Ge (germanium), N_{Ge} defect, charge -1 | r²SCAN | N–Ge interatomic distance (4 closest Ge neighbours) 2.14 Å